| Crystal | Case | Functional | Remark | Harmonic wavenumber [cm-1] |
|---|---|---|---|---|
| α-cristobalite SiO₂(101) with a single-silanol density of 4.9 nm⁻² | band of the B-O stretch of O bonded to B and Si (one mode per cell) at the reacting site after the step O-H* + BCl3 → O-BCl2* + HCl, simulation cell of 1.6 nm² | rev-vdW-DF2 | such values missed their lab check in r2SCAN+rVV10; the product may have lower forms | 1337 |